Task: estimate the WC result for monoclinic Ag4SbAs3Se4 (#6) (remark: doubtful: it includes the strain energy of another functional's geometry).
Answer: mixing enthalpy with respect to Pnma AgSbSe and Pnma AgAsSe -1.174 meV atom⁻¹